DFT results

1. SiH₄ on clean β-Si₃N₄(0001), associative (non-dissociative) adsorption at 0.67 nm⁻²: ωB97M-V//r²SCAN+rVV10 (remark: not checked against measurements; the surface is metastable, as it has a lower form; at best metastable, as a reacted form is lower in r2SCAN+rVV10) adsorption energy (negative if bound) -0.97 eV
2. hcp Ru (32-54) twin boundary: DFT (r2SCAN) (remark: this method missed its lab check) grain boundary energy 2.175 J/m², excess volume per area 0.31 Å
3. interstitial F in amorphous In-Zn oxide (In:Zn = 5:1), at a site where it rests at charge -1 as a fluoride ion, with F bonded to In at 2.19 Å, In at 2.25 Å, In at 2.34 Å, Fermi level at the conduction band minimum, against ½F2: DD-PBE0 (remark: a learned potential made the glass; not checked against measurements; one site in one model) formation energy (charge -1) -2.89 eV
4. a Si dangling bond (backed by three Si) with added Cl near the interface of Al2O3 on Si(001), 0.9 Å into the Si from interface 1, the upper (001) face of Si against Al2O3: DFT (r2SCAN) (remark: one site in one model; one charge is only metastable; a lower structure may be missing; the passivant also bonds to other atoms; the passivant doesn't stay bonded at the defect; the defect moves or rebonds away from this site; the same calculation in HSE06 missed its lab check) transition level above valence band of Si (0/-2) 1.02 eV
5. gas-phase reaction Sc(SiH3)3 → Sc(SiH3)2 + SiH3: r²SCAN-D4//PBE0-D3(BJ) (remark: not checked against measurements) bond dissociation enthalpy at 298 K 203.9 kJ/mol
6. Pt-substitutional Ir in freestanding ML 1T-PtSe₂: dielectric-dependent range-separated hybrid r²SCAN (remark: such values missed their lab check) transition level above valence band (+1/0) 0.14 eV, transition level below conduction band (+1/0) 2.34 eV, transition level relative to the vacuum level (+1/0) -6.30 eV, transition level above valence band (0/-1) 0.98 eV, transition level below conduction band (0/-1) 1.49 eV, transition level relative to the vacuum level (0/-1) -5.46 eV
7. formation of the O⁺ fragment ion from gaseous HfOCl⁺ by neutral loss of HfCl: ωB97M-V//ωB97X-D3(BJ) (remark: not checked against measurements) dissociation energy at 0 K 13.45 eV
8. the aqueous cleavage of the Ga-N bond of Ga(OH)2(H2O)-NHGa(OH)2(H2O) (a cluster model of GaN) by NH3, 3 further explicit waters, etchant at 1 mol/L, a path on which the metal first binds the new group: ωB97M-V/SMD//B3LYP-D4 (remark: this method missed its lab check; includes the metal's uptake of water; the metal may hold too few waters; forms with a further bridge, which can be much lower, were left out) Gibbs energy of the reactant complex relative to the separated reactants (25 °C) -20.0 kJ/mol, Gibbs energy of the first transition state relative to the separated reactants (Ga-N forms, 25 °C) 18.4 kJ/mol, Gibbs energy of the intermediate relative to the separated reactants (with the bond whole and a new group other than water on the metal, 25 °C) -15.2 kJ/mol, Gibbs energy of the second transition state relative to the separated reactants (Ga-N breaks, 25 °C) 37.0 kJ/mol, Gibbs energy of the product complex relative to the separated reactants (25 °C) -29.7 kJ/mol
9. the reaction TaNBr4* → TaNBr3* + Br* on N-terminated ε-TaN(10-11): r²SCAN+rVV10//rev-vdW-DF2 (remark: this method puts whole depositions too far uphill) reaction energy (each species adsorbed separately) -1.44 eV
10. α-cristobalite SiO2(101) with 4.9 single silanols per nm², etch step (*O)3Si(SH) + HCl(g) → (*O)2SiCl(SH) + *OH (HCl breaking the Si-O back bond), 1.63 nm² cell: r²SCAN+rVV10 Si-Cl distance at the transition state (a bond that the reaction forms) 2.42 Å, O-H distance at the transition state (a bond that the reaction forms) 0.98 Å, Cl-H distance at the transition state (a bond that the reaction breaks) 2.19 Å, Si-O distance at the transition state (a bond that the reaction breaks) 1.88 Å
11. aqueous [Mn(NH3)(H2O)6]²⁺, pentagonal bipyramidal, sextet: ωB97M-V/SMD//B3LYP-D4 with no outer waters HOMO energy -9.461 eV, LUMO energy (may be a diffuse state) 0.335 eV, continuum solvation energy -864.7 kJ/mol, dipole moment (about the center of mass) 7.41 D
12. gas-phase abstraction Ni(dmap)2 + OH → Ni(CH3N(CH3)CH2C(CH3)O)(dmap) + H2O, dmap: 1-dimethylamino-2-propoxide: ωB97X-D3(BJ) reaction entropy at 298 K and 1 bar 51.7 J/(mol K), zero-point contribution to the reaction enthalpy -8.1 kJ/mol
13. gaseous TaFCl, name: chlorofluorotantalum: binary-encounter-Bethe (BEB) theory on Hartree-Fock orbitals with an ωB97M-V threshold (remark: not checked against measurements; Hartree-Fock's electronic state may differ from DFT's; a ground state's spin is unsure) peak total electron-impact ionization cross section 8.82 Å², electron energy at the peak of the ionization cross section 74 eV
14. wurtzite GaN [P63mc], Ge on N's site, net spin 2 μB at charge +3 and 3 μB at charge +2: HISS (remark: one charge is never the lowest (negative U); the same atoms are lower as another defect; the spin is unsure; a lower electronic state was found; such values missed their lab check) vertical emission energy if radiative (electron capture at charge +3) 0.80 eV, vertical photoionization energy (hole release from charge +3) 3.26 eV
15. PH₃ on the bare copper (111) surface, associative (non-dissociative) adsorption at 1.14 nm⁻²: RPA@PBEsol//r²SCAN+rVV10 (remark: not checked against measurements) adsorption energy (negative if bound) -0.64 eV
16. zinc-blende gallium monoarsenide [F-43m], P replacing Ga (PGa), neutral, defect concentration 1 × 10²⁰ cm⁻³: r²SCAN + T-matrix and Boltzmann transport (remark: this method missed its lab check) reduction of the lattice thermal conductivity at 300 K 62 %, added thermal resistivity at 300 K 38 m K/kW